Calculated properties

clean Si(001)-(2×1) surface, ε_xx = ε_yy = −1.5%, reaction As (adatom) + Si (top layer) → As (top layer) + Si (adatom) (incorporation of an adatom), in-plane supercell area 2.29 nm² by r2SCAN+rVV10 => mean adatom–host bond distance for arsenic 2.39 Å, average As–host bond length for As in the top layer 2.41 Å